{"compound": "KBa2SrCrTiRu2O12", "space_group": "Cmme", "method": "DFT-r2SCAN", "shear modulus [GPa]": 111, "modulus of elasticity [GPa]": 274}